Q: What does transition-state theory with Eckart tunneling on ωB97M-V//ωB97X-D3(BJ) give for the gas-phase ligand exchange MoF6 + Zn(C2H5)2 → Mo(C2H5)F5 + Zn(C2H5)F (remark: not checked against measurements)?
A: The log10 of the high-pressure-limit rate constant (cm³ molecule⁻¹ s⁻¹) at 100 °C is -20.9, the log10 of the high-pressure-limit rate constant (cm³ molecule⁻¹ s⁻¹) at 200 °C is -19.7, the log10 of the high-pressure-limit rate constant (cm³ molecule⁻¹ s⁻¹) at 300 °C is -18.9 and the log10 of the high-pressure-limit rate constant (cm³ molecule⁻¹ s⁻¹) at 400 °C is -18.4.

Q: What does transition-state theory with Eckart tunneling on ωB97M-V//ωB97X-D3(BJ) give for the gas-phase reaction Ru(EtCp)(dmpd) + C6H5OH → Ru(OC6H5)(EtCp) + Hdmpd (second reactant: a molecular model of a phenolic hydroxyl; surface modeled: an oxidised carbon mask, or a resist; Hdmpd: 2,4-dimethyl-1,3-pentadiene, dmpd: 2,4-dimethylpentadienyl) (remark: not checked against measurements; part of the path wasn't followed, so the barrier may be higher)?
A: The log10 of the high-pressure-limit rate constant (cm³ molecule⁻¹ s⁻¹) at 100 °C is -27.4, the log10 of the high-pressure-limit rate constant (cm³ molecule⁻¹ s⁻¹) at 200 °C is -24.2, the log10 of the high-pressure-limit rate constant (cm³ molecule⁻¹ s⁻¹) at 300 °C is -22.7 and the log10 of the high-pressure-limit rate constant (cm³ molecule⁻¹ s⁻¹) at 400 °C is -21.8.